Li2NbO6Ta in R3 (+2.25% biaxial strain parallel to (10-10), zero out-of-plane strain) was studied in DFT (PBEsol) (remark: doubtful), where its average electron effective mass equals 2.42 m_e. Within DFT (r2SCAN), GeO4Sn in I-4 (fixed SnSiO4 cell) is found to have an average electron effective mass of 0.48 m_e. Ga6SeS5 in Cm was studied in PBE+D3(BJ), where its average electron effective mass equals 0.17 m_e. MgZn7O8 in Pm was studied in DFT (PBE), where its average electron effective mass equals 0.18 m_e. Within SCAN, GeHfO8Ti2 in Pmm2 (biaxial ε_∥ = -1%, (001) plane) is found to have an average electron effective mass of 0.56 m_e. Within PBEsol+U, SSeZn2 in R3m is found to have an average electron effective mass of 0.15 m_e. SrMgF4 in Cmc21 (+2% biaxial strain in the (001) plane, other dimensions held) was studied in DFT (PBE), where its average electron effective mass equals 0.54 m_e. AlBiO6Sr2 in Fm-3m (pressurized to 9 GPa) was studied in rev-vdW-DF2, where its average electron effective mass equals 0.22 m_e. monoclinic Li2O3Zr in C2/c was studied in DFT (PBE), where its average electron effective mass equals 0.78 m_e. K2NbBiO6 in Fm-3m was studied in DFT (PBEsol), where its average electron effective mass equals 0.25 m_e. GeO8Si2Ti in P3m1 was studied in DFT (PBEsol), where its average electron effective mass equals 4.17 m_e. Cu3KO2 in R-3m was studied in PBE+D3(BJ), where its average electron effective mass equals 1.36 m_e. O4SiSn in P2 was studied in DFT (PBE), where its average electron effective mass equals 0.53 m_e. Al2GaInN4 in Cm (biaxial ε_∥ = -2%, (001) plane) was studied in DFT (PBE), where its average electron effective mass equals 0.19 m_e. Within DFT (PBE), rutile HfO2 in P42/mnm (uniaxial strain ε = +3% along [110]) is found to have an average electron effective mass of 0.73 m_e. ScGe2SbTe5 in P3m1 (+3% biaxial strain in the (0001) plane) was studied in GLLB-SC (remark: doubtful), where its average electron effective mass equals 0.35 m_e.